SrBiCuS₂Te (No. 63)
functional: r²SCAN
mean electron effective mass: 0.30 electron masses

LaTeO₄F (No. 12)
functional: PBEsol
mean electron effective mass: 0.92 electron masses

In3Al2P2As3 (Imm2)
functional: r²SCAN
mean electron effective mass: 0.09 electron masses

Cd₂Si₂AsP₃ (No. 5)
functional: HISS
mean electron effective mass: 0.32 electron masses